Computed values

DFT (r2SCAN) gives phosphorus at a substitutional site in germanium (at the measured lattice, charge +1, atom: Ge with 1 P at 2.42 Å and 3 Ge at 2.46 to 2.47 Å, 2.4 Å from the defect) a Bader charge of Ge (ground state) of 0.16 e and a change in the Bader charge of Ge (from the perfect crystal) of 0.16 e.